DFT results

Ag$_{2}$CuC$_{3}$N$_{3}$S$_{3}$ (space group Cm) / LAK (remark: doubtful: it includes the strain energy of another functional's geometry) / energy of mixing ΔE$_{mix}$ (reference states: CuCNS and AgCNS, both in space group R3m) 2.526 meV/atom